Computed values

[r²SCAN] Mn5AgGe4 in Amm2: largest atom-resolved magnetic moment = 3.86 μB, magnetization = 0.00 T, Fermi-level spin polarization magnitude = 4 %, FM stabilisation energy against the most favourable competing order = -31 meV per magnetic atom